Bi6AmO12 (R-3) by DFT (r2SCAN) -> electron effective mass 2.50 m₀
BaSnPoO6 (P312) by DFT (r2SCAN) -> electron effective mass 0.63 m₀
Cs2IF7 (C2/c) by DFT (r2SCAN) -> electron effective mass 5.40 m₀
RbEuPSe4 (P2_1/m) by r2SCAN+rVV10 -> electron effective mass 1.00 m₀
BaPdTe (P6_3/mmc) by r2SCAN+rVV10 -> electron effective mass 0.58 m₀
MnSnVCl6 (P-31c) by r2SCAN+U+rVV10 -> electron effective mass 1.10 m₀
Fr2LiPuBr6 (Fm-3m) by r2SCAN+rVV10 -> electron effective mass 11.00 m₀
FeV3O8 (C2) by r2SCAN+U -> electron effective mass 2.20 m₀
Rb2LiVCl6 (C2/m) by r2SCAN+U -> electron effective mass 18.00 m₀
SrAsH (P2_1/m) by DFT (r2SCAN) -> electron effective mass 0.41 m₀
RbNaO (P4/nmm) by DFT (r2SCAN) -> electron effective mass 0.35 m₀
Rb2MgCdCl6 (R-3m) by r2SCAN+rVV10 -> electron effective mass 0.52 m₀